* K4PbO4 [I-42m, No. 121]: DFT-HSE06 calculated electronic band gap 3.17 eV
* RbAgO2 [Pmmm, No. 47]: r2SCAN+rVV10 crystal density 5.58 g/cm3, energy relative to the most stable decomposition products -28 meV/atom, cohesion energy 3.21 eV per atom
* ScAg2Ga [Fm-3m, No. 225]: DFT-r2SCAN incompressibility 102 GPa
* Pb2MnNbO6 [Cm, No. 8]: a learned potential, on a structure that the potential relaxed and DFT didn't V_MLIP (MLIP-relaxed geometry, not DFT-relaxed) 12.82 A^3/atom, ΔE_f with both energy and relaxation from an ML potential instead of DFT -1.990 eV per atom, MLIP energy above competing phases (MLIP-relaxed structure, no DFT relaxation) 31 meV/atom
* Rb2CdAu4Te4 [C222]: r2SCAN+rVV10 volume per atom 33.0 A^3/atom
* Cs4CoTiO6 [Amm2]: r2SCAN+U net magnetic moment μ 0.00 μB/atom
* Ca2LuRh2 [Immm]: DFT-PBE formation energy -0.50 eV per atom
* Cu8(AsPO7)(P2O7)3 [P1]: DFT-r2SCAN crystal density 4.14 g/cm3, energy relative to the most stable decomposition products 2 meV/atom, cohesion energy 4.84 eV per atom